B2GP-PLYP-D3(BJ)//ωB97X-D3(BJ) gives gaseous tBuF (name: tert-butyl fluoride) a vertical IP of 11.54 eV and an ionization energy (adiabatic) of 10.41 eV. DD-PBE0 predicts that the O-site Cl dopant in amorphous InGaZnO (In/Ga/Zn = 1/2/1) (mean over sites, Fermi level at the conduction band minimum, against ½Cl2 and ½O2) (remark: a learned potential made the glass; not checked against measurements) has an E^f (q = +1) of 2.09 eV. r2SCAN+rVV10 predicts that benzotriazole adsorbed on bare Cu2O(111) (non-dissociative adsorption, θ = 0.81 nm⁻²) has a surface deformation energy of 0.45 eV, a deformation energy of the adsorbate of 0.10 eV, an adsorbate-surface interaction energy E_int at the adsorbed geometry of -2.46 eV and a nonlocal dispersion component of E_ads of -0.30 eV. LDA gives wurtzite AlN with Nd on 8.33% of the cation sites (stress-free, one quasi-random Al44Nd4N48 cell) (remark: the same calculation in HSE06 missed its lab check; 4f levels left out) a calculated Eg (counting any defect levels) of 3.35 eV. r²SCAN predicts that interstitial H in InGaZnO4 [P2/m] (with its cations ordered, in the lowest form on its migration path) (remark: a rival form or path lies close; not checked against measurements) has a ΔV_rel (q = +1, EF = EV) of 6.1 Å3 and a relaxation volume for q = +1, EF at the CBM of 9.3 Å3. r2SCAN+rVV10 gives an inhibitor layer of ethanethiol (bound by EtSH → C2H5S* + ½ H2) on clean TiN(100) (surface cell area 1.78 nm², 0.6 molecules nm⁻²) an average length of the S–Ti bonds anchoring the molecules to the surface of 2.65 Å, a mean Bader charge summed over the atoms of a molecule's largest adsorbed fragment of -0.62 e and a Δμ per cell vs. the uninhibited surface (positive for positive end outward) of -0.27 e Å. HSE06 predicts that a Si vacancy defect complexed with a Ti-on-Si substitution in 4H-SiC [No. 186] (4H polytype, charge -2, spin 1, on the hexagonal site of Si and the quasi-cubic site of Si, about Cs symmetry, nucleus: C with 3 Si at 1.83 Å, with the most spin, mean of 2 alike) has an isotropic ¹³C hyperfine coupling constant of 62.9 MHz, a ¹³C anisotropic hyperfine parameter b (A∥ = a + 2b) of 23.4 MHz, a N↑ − N↓ in the atom's Voronoi cell of 0.537 electrons, a s-projected spin magnetization within the atom's PAW sphere of 0.026 electrons and a l = 1 component of the spin population in the atom's PAW sphere of 0.270 electrons. harmonic transition-state theory on r2SCAN+rVV10//rev-vdW-DF2 gives the reaction Si2H6* → 2 SiH3* on Si-terminated C54-TiSi2(111) precovered with 4.4 CH3CH(CH3)O per nm² (lateral cell area: 1.36 nm²) (remark: the same calculation in rev-vdW-DF2 missed its lab check on clean surfaces' barriers; the surface itself rearranges; the layer rearranges into a lower form than its reference; an adsorbed state may be short-lived; the layer has a lower arrangement that the search missed; counts from the reactant's rearranged layer; the top may be too high, as its layer is in a higher form than the reactant's; the search may have missed a lower arrangement of the layer; only an estimate, as no saddle converged) a lg(k_fwd/s⁻¹) at 200 °C of -2.8, a lg(k_fwd/s⁻¹) at 300 °C of -0.8 and a lg(k_fwd/s⁻¹) at 400 °C of 0.6. rev-vdW-DF2 gives TiP2 (titanium phosphide) [No. 62] a volume of 14.2 Å3/atom. RPBE gives the Σ3 (552)/(112)[1-10] asymmetric tilt grain boundary in CsCl-type NiAl (remark: not checked against measurements; a lower structure may exist) a grain-boundary energy, γGB of 0.688 J/m^2. TASK gives a near-interfacial V_O center in the SiO2 (amorphous)/β-Ga2O3(-201) stack (1.4 Å from interface 1 in a-SiO2, coordinated by 2 Si) (remark: one site in one model; not converged with the cell's size; the same calculation in HSE06 missed its lab check) a (+2/0) charge transition level above the VBM of β-Ga2O3 of 2.54 eV. rev-vdW-DF2 predicts that AlCl* + H* -> Al* + HCl* on RhAl(110) (Al/Rh termination) (remark: this method missed its lab check; no saddle, and the path may rise further; the top lies below the separated reactants or products) has a top of the proposed energy profile, referenced to the individually adsorbed reactants of 2.19 eV. RPBE//rev-vdW-DF2 gives the reaction SiCl2F* → SiCl2* + F* on Si-terminated Mo5Si3(110) a transition-state energy relative to the adsorbed reactant of 0.45 eV. LAK on r2SCAN geometries predicts that an O atom (bonded to 3 In; 3.00 Å from the defect) at an O vacancy holding one H (charge +1; as H on metal; the missing O was bonded to 3 In; nearest metals In at 2.0 Å, In at 2.2 Å, In at 2.5 Å, In at 3.2 Å and In at 3.7 Å) in In2O3 (amorphous) (remark: such values missed their lab check; a learned potential made the glass) has an oxygen-17 quadrupolar coupling C_Q of 4.50 MHz. scalar-relativistic r2SCAN gives a neutral C atom interacting with a neutral Cd atom in vacuum (lowest-energy state found, μ > 0 for Cd(δ+) polarity) a dipole moment at a separation of 1 Å of -0.70 D, a dipole moment at a separation of 1.1 Å of -0.07 D, a dipole moment at a separation of 1.2 Å of 0.55 D, a dipole moment at a separation of 1.3 Å of 1.13 D, a dipole moment at a separation of 1.4 Å of 1.63 D and a dipole moment at a separation of 1.5 Å of 2.03 D. ωB97M-V//ωB97X-D3(BJ) predicts that gaseous In(acac) (name: (acetylacetonato)indium) (remark: not checked against measurements; the ion is at best metastable) has an EA (adiabatic) of -0.01 eV and a vertical photodetachment energy of the anion of 0.36 eV.